Simulation summary

InPO4 (I41/amd), Ge atom occupying an In lattice site, 1/6 substitution; DD-RSH-CAM (remark: doubtful); calculated largest energy gap near the Fermi level: 2.797 eV [experiment: undoped InPO4 (Cmcm): band gap = 3.8 eV]
Au4FBr3 (Cmm2), Pt substituting for Au (next to 2 Br), 1 in 16; TPSSh; calculated largest energy gap near the Fermi level: 0.726 eV; highest spin moment of any atom: 0.348 μB
TeSe3O (P1), I substituting for Se (site 4 of 6), 1 in 18; PBEsol (remark: doubtful: it relaxed to a cell whose proportions differ from the given one's by over 8%); calculated largest energy gap near the Fermi level: 0.566 eV; calculated gap between the highest occupied and lowest unoccupied levels: 0.000 eV
titanite-type CaGe2O5 (C2/c); DD-RSH-CAM; calculated largest energy gap near the Fermi level: 6.491 eV; calculated gap between the highest occupied and lowest unoccupied levels: 6.491 eV
RhFeNi2O6 (R3); HSE06; calculated largest energy gap near the Fermi level: 1.142 eV; calculated gap between the highest occupied and lowest unoccupied levels: 0.502 eV; highest spin moment of any atom: 4.080 μB
Cs2SiH6 (Fm-3m), neutral H interstitial, supercell size: 36 atoms; mBEEF; calculated largest energy gap near the Fermi level: 2.317 eV; calculated gap between the highest occupied and lowest unoccupied levels: 0.621 eV
ZrGe2N4 (Cc), Sc atom occupying a Zr lattice site, 1/4 substitution; LDA (remark: doubtful); calculated largest energy gap near the Fermi level: 1.093 eV
Sc2GaAlN4 (I-4); HSE06; calculated largest energy gap near the Fermi level: 3.994 eV; calculated gap between the highest occupied and lowest unoccupied levels: 3.994 eV